DFT results

We ran DFT-r2SCAN on Hf-substituted α-Ga2O3 (R-3c) ([Hf] = 1.3×10²¹ cm⁻³, 3.12% of Ga sites) (periodic array of neutral dopants, at the undoped r2SCAN lattice, site symmetry 3) (remark: not checked against measurements) and found that its mean nearest-neighbor distance of Hf is 2.057 Å, its shortest nearest-neighbor distance of Hf is 1.990 Å, its longest nearest-neighbor distance of Hf is 2.123 Å, its displacement of Hf from the lattice site is 0.02 Å and its mean nearest-neighbor distance of the replaced atom in the undoped host is 1.999 Å.